First-principles data

Compound  Symmetry  Case  Functional  ΔE vs. the undeformed cell [meV per atom]  τ$_{shear}$ [GPa]
Ge3SSeTe  Cm  +4.5% shear strain between [010] and [001]  PBE  6.785  1.970